Compound & Space group & Functional & Remark & net spin moment [Bohr magnetons per atom] \\
\hline
Sm$_{2}$O$_{3}$ (samarium(III) oxide) & P$\bar{3}$m1 & r²SCAN & - & 2.00 \\
TmHg & Pm$\bar{3}$m & optPBE-vdW & - & 0.63 \\
angelellite (Fe$_{4}$As$_{2}$O$_{11}$) & - & TM & not the ground state & 1.06 \\
Sr$_{2}$Cu$_{2}$CoO$_{2}$S$_{2}$ & I4/mmm & GGA-PBEsol & - & 0.20 \\